First-principles data

Si-O scission by HF with HCl (aqueous, SiO<sub>2</sub> modeled as the cluster Si(OH)<sub>3</sub>-OSi(OH)<sub>3</sub>) (3 further explicit waters, etchant at 1 mol/L, its parts already together, an alternative to the lowest path found, associative path) was studied in ωB97M-V/C-PCM//B3LYP-D4 (remark: this method missed its lab check), where its Gibbs energy barrier at 25 °C (largest rise from the reactants or any minimum reached first) equals 56.7 kJ/mol.
The reaction C3H8(g) → CH(CH3)2* + H* (dissociative adsorption) at two neighbouring top atoms (bare C and bare C) on otherwise H-covered 4H-SiC(000-1) (0.98 nm² cell) was studied in rev-vdW-DF2//r2SCAN+rVV10 (remark: not checked against measurements), where its adsorption energy before reaction (negative if bound) equals -0.31 eV and its reaction energy (from the separated reactants to the product) equals -3.08 eV.